{"formula": "NaAg3Cl4", "sg": "Pm-3m", "xc": "r²SCAN", "remark": "doubtful: it includes the strain energy of another functional's geometry", "formation energy referenced to the Fm-3m phases of AgCl and NaCl [meV per atom]": -1.617}